{"formula": "supported Ni_4 cluster on a single layer of MoTe2", "case": "lowest-energy isomer identified, without surface reaction", "xc": "rev-vdW-DF2", "remark": "the same calculation in r2SCAN+rVV10 missed its lab check; an atom lies within the surface; includes the cost of raising sunken adatoms to the surface; rests on an intact structure that is metastable against reacting with the surface; the flat form isn't level", "Eb/n relative to isolated adatoms (positive = attractive) [eV]": -0.17}
{"formula": "C_i near the interface of nitrided SiO2 with polar-face 4H-SiC", "case": "0.6 Å into the amorphous SiO2 from interface 2, the C face, (000-1), of 4H-SiC against nitrided SiO2, bonded to 1 C + 3 Si at charge +2, bonded to 1 C + 2 Si at charge -4", "xc": "TASK", "remark": "one site in one model; shallow levels aren't counted; includes a wider rearrangement of the stack; its depth differs with its charge", "q(EF = E_VBM), 4H-SiC [e]": 2, "q at EF = E_CBM (4H-SiC) [e]": 0.00}